| crystal | system | method | remark | result |
|---|---|---|---|---|
| dried a-SiO₂ with strained, exposed Si atoms and 1.4 free OH groups per nm² | C atom (bonded to H, N and C) of intact adsorbed pyrrole, coverage 0.69 per nm² | r2SCAN on r2SCAN+rVV10 geometries | one small patch, and a learned potential made the glass; the surface is metastable, as it has a lower form | net Bader charge of the carbon atom in the ground state 0.47 e |
| pristine ruthenium (0001) substrate | C atom (bonded to 3 H and N; one of 2 alike) of intact adsorbed HNMe2, coverage 0.99 per nm² | r2SCAN on r2SCAN+rVV10 geometries | - | net Bader charge of the carbon atom in the ground state 0.28 e; Bader charge of C with the core hole (hole charge included) -0.81 e; ΔN_Bader of the adsorbate (core-hole state minus ground state, overestimates charge transfer) 0.40 |
| Si(100)-(2×1), with one OH and one H on each dimer, and every OH on the same side of the row | C atom (in C4H8O; bonded to H, O and C, and to Si of the surface) of reacted butanal (inserted into a surface Si-Si bond), coverage 0.85 per nm² | r2SCAN on r2SCAN+rVV10 geometries | other products may be lower | net Bader charge of the carbon atom in the ground state -0.15 e; Bader charge of C with the core hole (hole charge included) -0.80 e; ΔN_Bader of the adsorbate (core-hole state minus ground state, overestimates charge transfer) 0.35 |